When CrNbS4 in Cm is calculated with PBE+D3(BJ), the volume is 16.9 A^3/atom. When Nb3CN2 in C2/m is calculated with PET-OMat-S (machine-learned potential), the volume is 11.3 A^3/atom.